Q: What does MACE-MPA-0 (machine-learned potential) give for Mn₂STe (space group I4̄2d, No. 122) (remark: not the ground state)?
A: The Hill-averaged shear modulus GH is 15.02 GPa, the E_Hill is 39.81 GPa, the elastic constant C11 is 50.18 GPa, the elastic constant C12 is 28.40 GPa, the elastic constant C13 is 32.35 GPa and the elastic constant C33 is 57.15 GPa.

Q: What does r2SCAN give for Hg₂GeSiP₄ (space group I4̄, No. 82)?
A: The Hill-averaged shear modulus GH is 43.45 GPa, the E_Hill is 110.4 GPa, the elastic constant C11 is 121.1 GPa, the elastic constant C12 is 57.96 GPa and the elastic constant C13 is 62.58 GPa.

Task: estimate the PET-OMAD-S (machine-learned potential) result for PbCdSn2Se4 (space group P2/m).
Answer: Hill-averaged shear modulus GH 20.68 GPa, E_Hill 55.10 GPa, νH 0.332, polycrystalline longitudinal sound velocity 3.425 km s⁻¹, transverse elastic wave velocity in the polycrystal 1.718 km s⁻¹ and Debye temperature derived from elastic moduli 194.0 K

Q: What does EAM (force field) give for AuAg4 (space group I4/mmm)?
A: The Hill-averaged shear modulus GH is 31.82 GPa, the E_Hill is 87.04 GPa, the elastic constant C11 is 170.4 GPa, the elastic constant C12 is 68.10 GPa, the elastic constant C13 is 96.48 GPa and the elastic constant C33 is 126.0 GPa.

Q: What does PET-OMat-S (machine-learned potential) give for TiMo5 (space group Cmmm) (on the lattice of HfMo5)?
A: The Hill-averaged shear modulus GH is 74.18 GPa, the E_Hill is 196.5 GPa, the νH is 0.324, the polycrystalline longitudinal sound velocity is 5.677 km s⁻¹, the transverse elastic wave velocity in the polycrystal is 2.895 km s⁻¹ and the Debye temperature derived from elastic moduli is 379.4 K.

Q: What does PET-OMat-S (machine-learned potential) give for Gd2InO2 (space group I4/mmm)?
A: The Hill-averaged shear modulus GH is 26.89 GPa, the E_Hill is 66.72 GPa, the elastic constant C11 is 106.3 GPa, the elastic constant C12 is 36.22 GPa, the elastic constant C13 is 21.80 GPa and the elastic constant C33 is 48.06 GPa.

Task: estimate the PET-MAD-S 1.6 (machine-learned potential) result for Ga₅N₂As₂Sb (space group Cm, No. 8).
Answer: Hill-averaged shear modulus GH 47.92 GPa, E_Hill 121.6 GPa, νH 0.269, calculated Vickers hardness (empirical relation) 7.237 GPa, polycrystalline longitudinal sound velocity 5.087 km s⁻¹ and transverse elastic wave velocity in the polycrystal 2.859 km s⁻¹

Q: What does PBEsol give for In2SnTe (space group I-42d)?
A: The Hill-averaged shear modulus GH is 15.54 GPa, the E_Hill is 40.73 GPa, the elastic constant C11 is 48.45 GPa, the elastic constant C12 is 29.90 GPa, the elastic constant C13 is 28.69 GPa and the elastic constant C33 is 50.52 GPa.

Q: What does PET-OMAD-S (machine-learned potential) give for HfTa₃Si₂C₆ (space group P3m1, No. 156)?
A: The Hill-averaged shear modulus GH is 73.49 GPa, the E_Hill is 196.2 GPa, the elastic constant C11 is 322.8 GPa, the elastic constant C12 is 127.9 GPa, the elastic constant C13 is 140.1 GPa and the elastic constant C33 is 325.6 GPa.

Task: estimate the PET-MAD-S 1.6 (machine-learned potential) result for the Ta-Pd compound TaPd₇ (space group Fm3̄m, No. 225).
Answer: Hill-averaged shear modulus GH 74.87 GPa, E_Hill 197.6 GPa, elastic constant C11 242.1 GPa, elastic constant C12 153.2 GPa, elastic constant C44 106.2 GPa and νH 0.320

Q: What does PET-MAD-S 1.6 (machine-learned potential) give for Pb6Si3C (space group R3m)?
A: The Hill-averaged shear modulus GH is 15.72 GPa, the E_Hill is 42.29 GPa, the elastic constant C11 is 67.34 GPa, the elastic constant C12 is 32.08 GPa, the elastic constant C13 is 37.62 GPa and the elastic constant C33 is 60.02 GPa.

Task: estimate the MACE-MPA-0+D3(BJ) (machine-learned potential) result for LiLa₂AuO₂Te₂ (space group P4̄m2, No. 115).
Answer: Hill-averaged shear modulus GH 25.71 GPa, E_Hill 68.50 GPa, elastic constant C11 126.7 GPa, elastic constant C12 50.16 GPa, elastic constant C13 50.49 GPa and elastic constant C33 76.73 GPa

Task: estimate the PET-MAD-S 1.6 (machine-learned potential) result for zirconium hafnium silicide (Zr₃Hf₅Si₈) (space group Pm, No. 6).
Answer: Hill-averaged shear modulus GH 90.06 GPa, E_Hill 221.2 GPa, νH 0.228, polycrystalline longitudinal sound velocity 5.522 km s⁻¹, transverse elastic wave velocity in the polycrystal 3.277 km s⁻¹ and Debye temperature derived from elastic moduli 418.5 K

Q: What does PET-OMat-S (machine-learned potential) give for calcium platinum boride (CaPt₃B) (space group P4mm, No. 99)?
A: The Hill-averaged shear modulus GH is 41.42 GPa, the E_Hill is 114.1 GPa, the elastic constant C11 is 217.3 GPa, the elastic constant C12 is 127.1 GPa, the elastic constant C13 is 123.9 GPa and the elastic constant C33 is 210.6 GPa.

Task: estimate the r2SCAN result for Hg3ZnSe3Te (space group Pmm2).
Answer: Hill-averaged shear modulus GH 15.67 GPa, E_Hill 42.54 GPa, νH 0.358, polycrystalline longitudinal sound velocity 3.111 km s⁻¹, transverse elastic wave velocity in the polycrystal 1.465 km s⁻¹ and Debye temperature derived from elastic moduli 159.2 K

Q: What does PBEsol give for barium lead sulfide (Ba₂PbS₃) (space group P3̄m1, No. 164)?
A: The Hill-averaged shear modulus GH is 26.32 GPa, the E_Hill is 67.32 GPa, the elastic constant C11 is 83.53 GPa, the elastic constant C12 is 28.37 GPa and the elastic constant C13 is 39.86 GPa.

Q: What does PET-MAD-S 1.6+D3(BJ) (machine-learned potential) give for barium calcium mercury phosphide (BaCaHgP₂) (space group P1, No. 1) (ordered P1 structure with 64% unlike-atom pairs)?
A: The Hill-averaged shear modulus GH is 23.58 GPa, the E_Hill is 60.30 GPa, the ω_max(Γ) of the simulation cell is 298.2 cm⁻¹, the ΔE relative to the Cmc21 configuration is 78.05 meV per atom, the νH is 0.279 and the polycrystalline longitudinal sound velocity is 3.739 km s⁻¹.

Task: estimate the PET-OMAD-S (machine-learned potential) result for the Hg-La-Zn compound Hg₄LaZn (space group Pmma, No. 51).
Answer: Hill-averaged shear modulus GH 14.23 GPa, E_Hill 39.54 GPa, νH 0.389, polycrystalline longitudinal sound velocity 2.537 km s⁻¹, transverse elastic wave velocity in the polycrystal 1.080 km s⁻¹ and Debye temperature derived from elastic moduli 128.1 K

Q: What does PBEsol give for lanthanum molybdenum oxide (La₆MoO₁₂) (space group R3̄, No. 148)?
A: The Hill-averaged shear modulus GH is 53.84 GPa, the E_Hill is 142.2 GPa, the elastic constant C11 is 205.2 GPa, the elastic constant C12 is 107.3 GPa and the elastic constant C13 is 87.73 GPa.

Task: estimate the MACE-MPA-0 (machine-learned potential) result for Ni7Cd (space group Fm-3m).
Answer: Hill-averaged shear modulus GH 77.74 GPa, E_Hill 202.8 GPa, elastic constant C11 231.8 GPa, elastic constant C12 142.9 GPa, elastic constant C44 113.0 GPa and νH 0.304

Q: What does PBEsol give for the Pt-Ag compound Pt₃Ag₅ (space group R3̄m, No. 166)?
A: The Hill-averaged shear modulus GH is 51.63 GPa, the E_Hill is 141.1 GPa, the elastic constant C11 is 279.7 GPa, the elastic constant C12 is 142.4 GPa, the elastic constant C13 is 120.8 GPa and the elastic constant C33 is 262.1 GPa.

Task: estimate the MACE-MPA-0 (machine-learned potential) result for silver gold cadmium antimonide (Ag₇AuCd₂Sb) (space group Cm, No. 8).
Answer: Hill-averaged shear modulus GH 19.39 GPa, E_Hill 53.47 GPa, νH 0.379, polycrystalline longitudinal sound velocity 3.122 km s⁻¹, transverse elastic wave velocity in the polycrystal 1.378 km s⁻¹ and Debye temperature derived from elastic moduli 172.9 K

Task: estimate the rVV10 result for tin titanium platinum selenide (SnTiPt₂Se₈) (space group P2/m, No. 10).
Answer: Hill-averaged shear modulus GH 19.28 GPa, E_Hill 49.86 GPa and νH 0.293

Task: estimate the r2SCAN result for calcium zinc germanide (Ca₂ZnGe) (space group Fm3̄m, No. 225) (same cell size and shape as Ca₂ZnSn).
Answer: Hill-averaged shear modulus GH 25.86 GPa, E_Hill 58.93 GPa, elastic constant C11 65.29 GPa, elastic constant C12 8.24 GPa, elastic constant C44 24.22 GPa and νH 0.140

Task: estimate the rVV10 result for C₅H₈O₃ (space group C2/c, No. 15).
Answer: Hill-averaged shear modulus GH 6.73 GPa, E_Hill 17.23 GPa and νH 0.281

Task: estimate the PBEsol result for AuBi3O6 (space group P2/m).
Answer: Hill-averaged shear modulus GH 28.76 GPa, E_Hill 77.94 GPa, νH 0.355, polycrystalline longitudinal sound velocity 3.572 km s⁻¹, transverse elastic wave velocity in the polycrystal 1.694 km s⁻¹ and Debye temperature derived from elastic moduli 228.9 K

Task: estimate the SevenNet-0 (machine-learned potential) result for strontium yttrium ruthenate (space group C2/m, No. 12).
Answer: Hill-averaged shear modulus GH 49.25 GPa, E_Hill 131.8 GPa, νH 0.339, polycrystalline longitudinal sound velocity 6.111 km s⁻¹, transverse elastic wave velocity in the polycrystal 3.018 km s⁻¹ and Debye temperature derived from elastic moduli 416.9 K

Task: estimate the PET-OMat-S (machine-learned potential) result for Co7Sn (space group Fm-3m).
Answer: Hill-averaged shear modulus GH 73.40 GPa, E_Hill 190.9 GPa, elastic constant C11 214.8 GPa, elastic constant C12 131.7 GPa, elastic constant C44 107.4 GPa and νH 0.300

Task: estimate the PET-OMat-S (machine-learned potential) result for the Co-Ni-Fe compound CoNi₄Fe₃ (space group Cmm2, No. 35).
Answer: Hill-averaged shear modulus GH 72.13 GPa, E_Hill 190.0 GPa, νH 0.317, polycrystalline longitudinal sound velocity 5.601 km s⁻¹, transverse elastic wave velocity in the polycrystal 2.898 km s⁻¹ and Debye temperature derived from elastic moduli 432.4 K

Q: What does MACE-MPA-0 (machine-learned potential) give for the Fe-Pt-Cu compound FePt₆Cu (space group I4/mmm, No. 139)?
A: The Hill-averaged shear modulus GH is 87.02 GPa, the E_Hill is 232.2 GPa, the νH is 0.334, the polycrystalline longitudinal sound velocity is 4.405 km s⁻¹, the transverse elastic wave velocity in the polycrystal is 2.198 km s⁻¹ and the Debye temperature derived from elastic moduli is 298.6 K.

Task: estimate the PET-OMat-S (machine-learned potential) result for iridium cobalt nickel silicide (IrCo₂NiSi₄) (space group Pmmm, No. 47).
Answer: Hill-averaged shear modulus GH 35.62 GPa, E_Hill 101.0 GPa, νH 0.418, polycrystalline longitudinal sound velocity 5.440 km s⁻¹, transverse elastic wave velocity in the polycrystal 2.038 km s⁻¹ and Debye temperature derived from elastic moduli 303.8 K

Q: What does PBEsol give for francium zinc phosphide (Fr₄ZnP₂) (space group R3̄m, No. 166) (same cell size and shape as Fr₄CdP₂)?
A: The Hill-averaged shear modulus GH is 6.03 GPa, the E_Hill is 15.33 GPa, the elastic constant C11 is 20.78 GPa, the elastic constant C12 is 8.67 GPa and the elastic constant C13 is 4.61 GPa.